Computed values

## Nb6SbSi (Pm-3, no. 200)
r2SCAN meta-GGA results
net magnetic moment: 0.00 μB/atom

## In2N4W (P4122, no. 91)
r²SCAN+rVV10 results
net magnetic moment: 0.00 μB/atom

## Al2AsBi (I-42d, no. 122)
r2SCAN meta-GGA results
net magnetic moment: 0.00 μB/atom

## CdNi2Ti2 (P4/mbm, no. 127)
r2SCAN meta-GGA results
net magnetic moment: 0.00 μB/atom

## GaGeO2Sc2 (P-4m2, no. 115)
DFT (PBEsol) results
net magnetic moment: 0.00 μB/atom

## AgN4Pa3S2 (I-4m2, no. 119)
HSE06 hybrid DFT results
net magnetic moment: 0.00 μB/atom

## CsS2Sb (C2/c, no. 15)
r²SCAN+rVV10 results
net magnetic moment: 0.00 μB/atom

## AuP5S4Y10 (P4/mmm, no. 123)
r2SCAN meta-GGA results
net magnetic moment: 0.00 μB/atom

## Ba4Nb2O12SrTi (R-3m, no. 166)
r2SCAN meta-GGA results
net magnetic moment: 0.00 μB/atom

## zirconium nitride (P63/mmc, no. 194)
HSE06 hybrid DFT results
net magnetic moment: 0.00 μB/atom

## CrGa3Mn2O8 (R-3m, no. 166)
r²SCAN+U results
remark: the magnetic order is undecided
net magnetic moment: 0.21 μB/atom

## TiSn3O5 (P4mm)
r2SCAN meta-GGA results
net magnetic moment: 0.00 μB/atom

## O4PtZn2 (Cmmm, no. 65)
r2SCAN meta-GGA results
net magnetic moment: 0.00 μB/atom

## HgCdIn2 (P4/mmm)
r2SCAN meta-GGA results
net magnetic moment: 0.00 μB/atom

## NbO8V3 (Cm, no. 8)
r²SCAN+U results
net magnetic moment: 0.00 μB/atom

## Al4Be2Rh (Cmcm, no. 63)
r2SCAN meta-GGA results
net magnetic moment: 0.00 μB/atom